Simulation summary

Formula, Symmetry, System, Theory, Remark, Result, experiment
monoclinic strontium copper chromium oxide Sr3CuCrO6, No. 15, -, r2SCAN, -, largest single-site spin moment (m_max) 2.710 μB, -
SnSSe, -, "two-dimensional crystal, uniaxial Δa/a_0 = -2.4%, with a the shortest lattice vector", optB88-vdW, -, average electron effective mass 0.36 m0, -
monoclinic SiGeO4, No. 14, -, PBEsol, -, average electron effective mass 0.33 m0, -
orthorhombic Li2GeO3, No. 36, -, r2SCAN, without LO-TO splitting, maximum zone-center phonon frequency (no LO-TO splitting) 810 cm-1, -
trigonal cadmium mercury zinc telluride CdHgZnTe3, No. 156, -, Stillinger-Weber (force field), -, lowest Γ-point phonon frequency excluding acoustic modes (imaginary reported as negative) 38.70 cm-1, -
MgCd3Zn2S6, P3m1, "+1.5% uniaxial strain along [1-100], other dimensions held", PET-OMat-S (machine-learned potential), -, energy relative to the unstrained structure 1.383 meV atom⁻¹; uniaxial tensile stress (negative in compression) 1.239 GPa, -
orthorhombic tungsten carbide W3C, No. 62, -, r2SCAN, -, electronic density of states near the Fermi level (within about 0.4 eV) 0.395 states/eV per atom, -
Sn2GeSe6, -, "two-dimensional crystal, in-plane strain: +3%, biaxial", PBEsol, -, mean nearest-neighbour distance 2.632 Å; height difference Δz between the highest and lowest atoms 3.046 Å; smallest first-neighbour distance of tin 2.737 Å; largest Sn–ligand distance in the first coordination shell 2.737 Å, -
B2 NiAl, Pm-3m, on the lattice of RuAl, RPBE, -, magnetization M 0.00 μB/atom, -
tetragonal Pb2SSe, No. 129, +1.5% (001) biaxial strain, r2SCAN, -, atomic volume 28.9 Å3/atom, -
tetragonal rubidium sodium lead fluoride RbNaPb2F6, No. 123, -, revPBE+D3(BJ), -, reciprocal of the direction-averaged inverse hole effective mass 1.323 m0, -
tetragonal Zn4ZrP2As2, No. 123, +1% (001) biaxial strain, PBEsol, -, lattice strain Δd/d_0 of the (001) planes -0.598 %, -
S, Pbam, "+2% uniaxial strain along [001], other dimensions held", LDA, -, calculated VBM–CBM gap 0.00 eV, "unstrained S (orthorhombic, Fddd): band gap 2.6 eV"
MoSSe, -, "two-dimensional crystal, in-plane strain: +1.5%, biaxial", Stillinger-Weber (force field), without LO-TO splitting, maximum zone-center phonon frequency (no LO-TO splitting) 480 cm-1, -
BN, -, two-dimensional crystal, HSE06@PBE, -, valence band maximum below the vacuum level 6.60 eV, -
cubic potassium lanthanum titanium oxide KLaTi2O6, No. 225, -, SevenNet-l3i5 (machine-learned potential), -, shear modulus (VRH average) 96.60 GPa; Hill-averaged Young's modulus 244.0 GPa; elastic modulus C11 306.0 GPa; elastic modulus C12 104.1 GPa; elastic modulus C44 93.82 GPa; Poisson's ratio (Hill) 0.263, -